MgCuGa2 (R3m) by r2SCAN -> mean Bader basin volume (Mg) 6.7 Å³, mean Bader basin volume (Cu) 18.3 Å³, mean Bader basin volume (Ga) 21.5 Å³
beta-BiAsO₄ by r2SCAN -> mean Bader basin volume (Bi) 16.3 Å³, mean Bader basin volume (As) 7.1 Å³, mean Bader basin volume (O) 13.2 Å³